{"compound": "B2CoCuPr", "space_group": "F222, orthorhombic", "method": "PET-OMat-S (machine-learned potential)", "remark": "doubtful: the cell and its end members may not have kept one structure", "energy of mixing from PrCo2B2 and PrCu2B2 in the I4/mmm structure [meV/atom]": 102.1}